Simulation summary

wurtzite aluminium nitride, magnesium–vacancy complex (MgAl–VAl), charge -1, spin 3/2, about Cs symmetry, nucleus: Al with 4 N at 1.86 to 1.89 Å, 5.01 Å from the atom with the most spin, mean of 2 alike | HSE06 (remark: the isotropic part lacks core polarization) | aluminum-27 A-tensor principal value closest to zero -8.47 MHz | aluminum-27 A-tensor principal value ranked second by magnitude -9.47 MHz | largest-magnitude principal component of A(²⁷Al) -9.62 MHz